DFT results

Crystal & Space group & Case & Method & Result \\
\hline
C2 Hf1 N3 Nb4 & R3m & (0001)-plane biaxial strain: +1.6% & DFT-PBE & electronic DOS in a window of about ±0.2 eV centered on the Fermi energy 0.371 states/eV per atom \\
ordered Na0.5K1.5S & Fd-3m & - & MACE-MPA-0 (machine-learned potential) & elastic constant C11 -11.56 GPa; elastic constant C12 24.47 GPa; elastic constant C44 9.84 GPa \\
Co1 Rh1 & P-6m2 & - & DFT (LDA) & electronic DOS in a window of about ±0.2 eV centered on the Fermi energy 1.519 states/eV per atom; mean Fermi velocity ⟨v_F⟩ 2.931 10⁵ m/s; DOS spin polarization near E_F 17.37 %; maximum local spin moment 1.555 μB; energy per atom referenced to the CuPt-type structure -15.32 meV per atom \\
RbLiVO3 & Cmcm & - & PBE+U & total magnetic moment per atom 0.17 μB/atom \\